At the DFT-HSE06 level, cubic Au7 Si1 in Fm-3m, no. 225 shows a formation energy of 0.1 eV per atom.
At the PET-MAD-S 1.6+D3(BJ) (machine-learned potential) level, rhombohedral Ag3 S1 Se3 Ta1 in R3m, no. 160 shows a formation energy of -0.5 eV per atom.
At the DFT-r2SCAN level, monoclinic Mg4 Pb1 Se3 Te2 in Cm, no. 8 shows a formation energy of -1.1 eV per atom.
At the DFT-PBEsol level, orthorhombic Ge1 Hf1 Ta1 in Ima2, no. 46 shows a formation energy of -0.5 eV per atom.
According to WC, rhombohedral Cs1 Ir1 S2 in R-3m, no. 166 has a formation energy of -0.7 eV per atom.
At the DFT-HSE06 level, rhombohedral P1 Rb1 Sn1 in R3m, no. 160 shows a formation energy of -0.3 eV per atom.
At the DFT (LDA) level, monoclinic Ca1 O16 W4 Zn3 in P2, no. 3 (remark: doubtful: it includes the strain energy of another functional's geometry) shows a formation energy of -2.4 eV per atom.
According to MACE-MPA-0 (machine-learned potential), cubic Mg6 O8 Pb1 in Fm-3m, no. 225 has a formation energy of -2.4 eV per atom.
At the DFT-HSE06 level, La6CuAuGa4 in I4/mmm shows a formation energy of -0.6 eV per atom.
According to PET-OMAD-S (machine-learned potential), rhombohedral Al1 Ga1 N1 P1 in R3m, no. 160 has a formation energy of -0.5 eV per atom.
According to DFT-r2SCAN, GaAl3PBi3 in Cm has a formation energy of -0.1 eV per atom.
According to PET-MAD-S 1.6 (machine-learned potential), ScHfZn4 in P4/mmm has a formation energy of -0.3 eV per atom.
According to optB88-vdW, WGeSi in P-62m has a formation energy of 0.4 eV per atom.
At the DFT-HSE06 level, tetragonal Mo1 Ru5 Si4 in P4/mmm, no. 123 shows a formation energy of -0.7 eV per atom.
According to DFT-PBEsol, tetragonal Cd1 Pb1 S2 in P4/mmm, no. 123 has a formation energy of -0.5 eV per atom.
According to DFT-PBEsol, monoclinic Al1 As3 Ga4 N2 in C2, no. 5 has a formation energy of -0.4 eV per atom.
According to TM, tetragonal La2 P1 Sb1 in P4/mmm, no. 123 has a formation energy of -1.4 eV per atom.
At the DFT-PBEsol level, K4Na2AsSb in P-6m2 shows a formation energy of -0.4 eV per atom.
At the DFT (LDA) level, tetragonal Au1 I2 K3 in I4/mmm, no. 139 shows a formation energy of -1.2 eV per atom.
At the DFT-r2SCAN level, BaPtS in P63/mmc shows a formation energy of -1.3 eV per atom.
According to DFT (LDA), tetragonal Mg1 O6 Si1 Y2 in I4/m, no. 87 (remark: doubtful: it includes the strain energy of another functional's geometry) has a formation energy of -3.6 eV per atom.
At the r2SCAN+rVV10 level, monoclinic C2 Si3 in Cm, no. 8 shows a formation energy of 0.5 eV per atom.
At the DFT-PBEsol level, tetragonal Ga4 Na1 in I4/mmm, no. 139 shows a formation energy of -0.1 eV per atom.
At the DFT-PBEsol level, tetragonal Al1 Ca1 Rh1 Si2 in I-4m2, no. 119 shows a formation energy of -0.7 eV per atom.
At the vdW-DF3-opt2 level, orthorhombic Ga1 Mg1 Sn1 Y1 in Pmmm, no. 47 (remark: doubtful: it includes the strain energy of another functional's geometry) shows a formation energy of -0.5 eV per atom.
At the DFT-r2SCAN level, MoCu2Ag in P4/mmm shows a formation energy of 0.2 eV per atom.
At the DFT-r2SCAN level, tetragonal La1 Li4 Rh2 in I4/mmm, no. 139 shows a formation energy of -0.1 eV per atom.
According to SevenNet-l3i5+D3(BJ) (machine-learned potential), rhombohedral Ba2 Bi1 Lu1 O6 in R-3, no. 148 has a formation energy of -2.6 eV per atom.
At the DFT-r2SCAN level, InZr2Ti in P4/mmm shows a formation energy of -0.2 eV per atom.
According to PET-OMat-S (machine-learned potential), LaAgZn2 in Fm-3m has a formation energy of -0.3 eV per atom.
According to RPA@r2SCAN, cubic Al1 Be4 Ir1 in F-43m, no. 216 has a formation energy of -0.6 eV per atom.
According to rev-vdW-DF2, tetragonal Hg1 Mg2 Zr2 in I4/mmm, no. 139 has a formation energy of -0.1 eV per atom.